First-principles data

tetragonal CdAg₅Mg₄ (P4/mmm) | r2SCAN | volume 18.1 Å³/atom
triclinic Zn₁₅CdSi₈O₃₂ (P1) | r2SCANh | volume 12.5 Å³/atom
triclinic WGa₂₄B₇N₃₂ (P1) | r2SCAN | volume 10.3 Å³/atom
TiPt5Ga (P4/mmm) | r2SCAN | volume 15.7 Å³/atom